Simulation summary

β-Si3N4 (space group P63/m), B-for-N substitution, 2c (on the threefold axis) N site, neutral, B relaxed off the site, averaged over directions by HSE06 (partly with r2SCAN force constants) + T-matrix and Boltzmann transport (remark: the same calculation in r2SCAN missed its lab check; this method makes the pure crystal's conductivity far too high; a defect's relative effect may be much too large) => threshold defect concentration (lowering the lattice thermal conductivity at 300 K by 10%) 1.5e+19 cm⁻³, threshold defect concentration (lowering the lattice thermal conductivity at 300 K by 50%) 2.6e+20 cm⁻³
monoclinic HfO2 (space group P21/c), La on Hf's site, charge -1, no free-carrier scattering, averaged over directions by HSE06 (partly with r2SCAN force constants) + T-matrix and Boltzmann transport (remark: the same calculation in r2SCAN missed its lab check on dopants that give free carriers; the defect's scattering is probably a little low; the host's anharmonic force constants fit less well than usual) => threshold defect concentration (lowering the lattice thermal conductivity at 300 K by 10%) 5.2e+19 cm⁻³, threshold defect concentration (lowering the lattice thermal conductivity at 300 K by 50%) 8.1e+20 cm⁻³
ZnInGaO4 (space group R3m), Co-for-Ga substitution, ordered model, neutral, 2 unpaired electrons, averaged over directions by PBEsol (partly with r2SCAN force constants) + T-matrix and Boltzmann transport (remark: the same calculation in r2SCAN missed its lab check; leaves out scattering by the defect's spin or reorientation; the real, disordered material conducts heat much less well) => threshold defect concentration (lowering the lattice thermal conductivity at 300 K by 10%) 6.8e+20 cm⁻³
diamond (C), substitutional Mo dopant, charge -1, 1 unpaired electron, no free-carrier scattering by HSE06 (partly with r2SCAN force constants) + T-matrix and Boltzmann transport (remark: the same calculation in r2SCAN missed its lab check on dopants that give free carriers; leaves out scattering by the defect's spin or reorientation; rough, as its electronic state depends on the k-points; the force constants are rough) => threshold defect concentration (lowering the lattice thermal conductivity at 300 K by 10%) 1.1e+18 cm⁻³, threshold defect concentration (lowering the lattice thermal conductivity at 300 K by 50%) 1.6e+19 cm⁻³
zinc-blende AlAs (space group F-43m), H on As's site, neutral, H relaxed off the site, like an interstitial beside a vacancy by PBEsol (partly with r2SCAN force constants) + T-matrix and Boltzmann transport (remark: the same calculation in r2SCAN missed its lab check) => threshold defect concentration (lowering the lattice thermal conductivity at 300 K by 10%) 2.3e+18 cm⁻³, threshold defect concentration (lowering the lattice thermal conductivity at 300 K by 50%) 3.2e+19 cm⁻³
cubic BP, Ni at an interstitial site, neutral by r2SCAN + T-matrix and Boltzmann transport (remark: this method missed its lab check) => threshold defect concentration (lowering the lattice thermal conductivity at 300 K by 10%) 4.3e+18 cm⁻³, threshold defect concentration (lowering the lattice thermal conductivity at 300 K by 50%) 8.3e+19 cm⁻³
wurtzite ZnO (space group P63mc), Y-for-Zn substitution, charge +1, no free-carrier scattering, averaged over directions by r2SCAN + T-matrix and Boltzmann transport (remark: this method missed its lab check on dopants that give free carriers; the defect's scattering is probably a little low) => threshold defect concentration (lowering the lattice thermal conductivity at 300 K by 10%) 1.1e+19 cm⁻³, threshold defect concentration (lowering the lattice thermal conductivity at 300 K by 50%) 2.3e+20 cm⁻³
BN (space group F-43m), Zn at an interstitial site, charge +2, no free-carrier scattering by HSE06 (partly with r2SCAN force constants) + T-matrix and Boltzmann transport (remark: the same calculation in r2SCAN missed its lab check on dopants that give free carriers; the defect's scattering is probably a little low; from a small supercell, whose images affect the defect strongly) => threshold defect concentration (lowering the lattice thermal conductivity at 300 K by 10%) 2.1e+18 cm⁻³, threshold defect concentration (lowering the lattice thermal conductivity at 300 K by 50%) 3.3e+19 cm⁻³
zinc-blende GeSi (space group F-43m), In-for-Si substitution, ordered model, charge -1, no free-carrier scattering by HSE06 (partly with r2SCAN force constants) + T-matrix and Boltzmann transport (remark: the same calculation in r2SCAN missed its lab check on dopants that give free carriers; the real, disordered material conducts heat much less well) => threshold defect concentration (lowering the lattice thermal conductivity at 300 K by 10%) 1.5e+18 cm⁻³, threshold defect concentration (lowering the lattice thermal conductivity at 300 K by 50%) 4.3e+19 cm⁻³
3C-SiC (space group F-43m), As-for-Si substitution, charge +1, no free-carrier scattering by r2SCAN + T-matrix and Boltzmann transport (remark: this method missed its lab check on dopants that give free carriers; the defect's scattering is probably a little low; may not be converged in the phonon mesh) => threshold defect concentration (lowering the lattice thermal conductivity at 300 K by 10%) 5.7e+18 cm⁻³, threshold defect concentration (lowering the lattice thermal conductivity at 300 K by 50%) 1.2e+20 cm⁻³
diamond cubic Si, Ar at an interstitial site, neutral by r2SCAN + T-matrix and Boltzmann transport (remark: this method missed its lab check) => threshold defect concentration (lowering the lattice thermal conductivity at 300 K by 10%) 7.1e+18 cm⁻³, threshold defect concentration (lowering the lattice thermal conductivity at 300 K by 50%) 1.2e+20 cm⁻³
B1 MgO, C-for-Mg substitution, charge +2, C relaxed off the site, no free-carrier scattering by PBEsol (partly with r2SCAN force constants) + T-matrix and Boltzmann transport (remark: the same calculation in r2SCAN missed its lab check on dopants that give free carriers; the defect's scattering is probably a little low) => threshold defect concentration (lowering the lattice thermal conductivity at 300 K by 10%) 1.7e+19 cm⁻³, threshold defect concentration (lowering the lattice thermal conductivity at 300 K by 50%) 2.3e+20 cm⁻³